{"formula": "Hg7Se2Te5", "sg": "Cm", "case": "neutral Hg antisite on the Te site (site 4 of 5), 42-atom supercell", "xc": "DFT-r2SCAN", "mean outward shift of the defect site's first shell of neighbours [Å]": 0.047, "largest shift of a host atom [Å]": 0.314}